Calculations on an O atom (bonded to Ru, and to O and Hf of the surface) of intact adsorbed RuO4 on pristine (001) facet of m-HfO2 (coverage = 0.95/nm2) with r²SCAN+rVV10 (remark: the surface is metastable, as it has a lower form; a bond of the surface opens) yield an O–Ru bond length of 1.94 Å, a bond length from adsorbate O to surface O of 1.43 Å, a r(O_ads–Hf_surf) of 2.34 Å and a height h above the top non-H atom of the adsorbate-free slab of 0.3 Å.

With r²SCAN+rVV10, we obtain for an O atom (bonded to Ru, and to Ga and In of the surface) of intact adsorbed RuO4 on clean (110)-oriented In0.5Ga0.5As surface (coverage = 0.69/nm2) (remark: the alloy is an ordered stand-in; a bond of the surface opens) an O–Ru bond length of 1.88 Å, a r(O_ads–Ga_surf) of 1.96 Å, a r(O_ads–In_surf) of 2.30 Å and a height h above the top non-H atom of the adsorbate-free slab of -0.8 Å.